Computed values

Formula  Symmetry  System  Theory  Remark  net magnetization [μ_B/atom]
V2CrPd  Ama2, No. 40  -  SOGGA  doubtful  0.2
CoFe  Pm-3m  (110) surface, 9.9 Å film  DFT-HSE06  -  2.5